At the LDA level, a neutral Y vacancy in Y2Ni4AuAs3 in P-4m2 (30-atom cell, from the pure elements) (remark: doubtful: it includes the strain energy of another functional's geometry) shows a formation enthalpy of 4.89 eV.

At the HSE06 level, the (10-10) facet of Ca3ZnAl3Sn2 in P-62m (t_film = 18.8 Å) shows a computed bandgap energy of 0.00 eV.